{"formula": "1T-HfS2", "sg": "P-3m1", "case": "interstitial Cr", "xc": "DD-RSH-CAM", "remark": "this charge state isn't settled", "shortest Cr–S separation, defect charge +3 [Å]": 2.45, "shortest Cr–S separation, defect charge +2 [Å]": 2.50}
{"formula": "zinc-blende cadmium sulfide", "sg": "F-43m", "case": "Cr at the Cd position (Cr_Cd)", "xc": "r2SCAN", "shortest Cr–S separation, defect charge 0 [Å]": 2.39, "distance of the Cr atom from the lattice site, charge 0 [Å]": 0.03}